Computed values

bare Ru(0001) versus amorphous Si3N4 with surface densities of 4.3 nm⁻² NH2 and 4.3 nm⁻² NH, initial uptake of bis(ethylcyclopentadienyl)ruthenium after the inhibitor C6H6 (100 Pa; a layer with a one-molecule gap in each cell wherever it stays), at 10 Pa precursor by transition-state theory on optB88-vdW//r2SCAN+rVV10 (no better than guessing on published processes) (remark: r2SCAN+rVV10 missed its lab check on sticking probabilities; first steps on ideal surfaces, not a film's selectivity; one patch of a glass that a learned potential made; the slab has a lower form; this approach missed its lab check on selectivity; uptake on Ru(0001) is rough; uptake on Si3N4 is rough) → log10 of the uptake selectivity for Ru(0001) over Si3N4 (ratio of rates) at 150 °C 17.3